Computed values

antifluorite Na$_{2}$O | hybrid DFT (HSE06) | theoretical bandgap energy: 3.5 eV
Sn$_{5}$Se$_{7}$ (tin selenide) in C2/m, monoclinic | hybrid DFT (HSE06) | theoretical bandgap energy: 0.0 eV
NaHoCl$_{4}$ (sodium holmium chloride) in P-1, triclinic | hybrid DFT (HSE06) (remark: 4f levels left out) | theoretical bandgap energy: 5.9 eV
Sr2(O2)F2 in C2/m | r2SCAN+rVV10 | theoretical bandgap energy: 3.9 eV
CaBeSi2Sb4 in I-4 | hybrid DFT (HSE06) | theoretical bandgap energy: 0.9 eV
NaFeF$_{3}$ (sodium iron fluoride) in Cmcm, orthorhombic | r2SCAN+U | theoretical bandgap energy: 3.1 eV
BaPr$_{3}$Ni$_{2}$O$_{8}$ (barium praseodymium nickel oxide) in Amm2, orthorhombic | r2SCAN+U (remark: 4f levels left out) | theoretical bandgap energy: 0.6 eV
MnFe2Co in Fm-3m | DFT (r2SCAN) | theoretical bandgap energy: 0.0 eV
Ba$_{3}$Ti$_{4}$O$_{9}$ (barium titanium oxide) in R-3m, rhombohedral | hybrid DFT (HSE06) | theoretical bandgap energy: 1.6 eV
Sc$_{2}$Se$_{2}$Te in C2/m, monoclinic | DFT (r2SCAN) | theoretical bandgap energy: 0.3 eV
AlC$_{2}$O$_{6}$Tl in R-3, rhombohedral | hybrid DFT (HSE06) | theoretical bandgap energy: 5.4 eV
RbGa3 in I-4m2 | hybrid DFT (HSE06) | theoretical bandgap energy: 0.6 eV
Cd$_{2}$SSe$_{2}$Zn in Cmc2$_{1}$, orthorhombic | hybrid DFT (HSE06) | theoretical bandgap energy: 2.0 eV
BiMgO$_{3}$ (bismuth magnesium oxide) in R3, rhombohedral | hybrid DFT (HSE06) | theoretical bandgap energy: 2.0 eV
AgTe$_{5}$ (silver telluride) in Cmcm, orthorhombic | hybrid DFT (HSE06) | theoretical bandgap energy: 0.0 eV
Na$_{2}$OsO$_{4}$ (sodium osmium oxide) in P-62m, hexagonal | hybrid DFT (HSE06) | theoretical bandgap energy: 1.8 eV